Computed values

Within r2SCAN meta-GGA, Al4GaMo [Cmc2_1] is found to have an absorption of a small sphere in water (400 to 700 nm) of 7.9 μm²/μm³ and an absorption of a small sphere in water (700 to 1350 nm) of 3.5 μm²/μm³.

Cl6CsRu [R-3m] was studied in HSE06 hybrid DFT, where its theoretical band gap equals 1.66 eV.

CsHI [Immm] was studied in r2SCAN+rVV10, where its hole mass (along a) equals 2.2 m_e, its hole mass (along b) equals 3.1 m_e and its hole mass (along c) equals 7.7 m_e.

BCsO3Sn [P2_13] was studied in r2SCAN meta-GGA, where its theoretical least direct gap with spin-orbit coupling equals 3.96 eV.

Bi3PdZr5 [P6_3/mcm] was studied in r2SCAN meta-GGA, where its mean interband ε2 from 800 to 2500 nm equals 35.

Ag2Au3In2 [C2/m] was studied in r2SCAN meta-GGA, where its theoretical band gap with spin-orbit coupling equals 0.00 eV.

Within HSE06 hybrid DFT, zavaritskite (BiOF) [P4/nmm] is found to have a theoretical least direct gap of 4.51 eV, a theoretical band gap with spin-orbit coupling of 4.04 eV and a theoretical least direct gap with spin-orbit coupling of 4.04 eV. Experimentally, BiOF (P4/nmm) has a band gap of 3.4 eV.

AsCl6KRb [P312] was studied in r2SCAN+rVV10, where its field gradient Vzz (Cl) equals 22.2 ×10²¹ V/m², its field gradient's asymmetry (Cl) equals 0.09, its quadrupole coupling size (Cl) equals 43.9 MHz and its highest NQR line (Cl) equals 22.0 MHz.

Within HSE06 hybrid DFT, SSeSn4Te2 [P2/m] is found to have a theoretical band gap of 0.00 eV.

Ir5NbZr6 [Cmmm] was studied in r2SCAN meta-GGA, where its interband ε2 (0.5 eV) equals 77, its interband ε2 (0.75 eV) equals 58, its interband ε2 (1 eV) equals 46, its interband ε2 (1.25 eV) equals 37, its interband ε2 (1.5 eV) equals 34 and its interband ε2 (2 eV) equals 25.

Within r2SCAN meta-GGA, Al3GaLa2 [Fmmm] is found to have a mean interband ε2 from 800 to 2500 nm of 16.

lanthanum tristannide [P6_3/mmc] was studied in r2SCAN meta-GGA, where its states at the Fermi level equals 0.54 per eV per atom.